Calculated properties

| Crystal | System | Theory | Remark | Energy of mixing from TaS2 and TaTe2 as such sheets [meV/atom] |
|---|---|---|---|---|
| S3Ta4Te5 | nanosheet | LDA | doubtful: it includes the strain energy of another functional's geometry | -25.51 |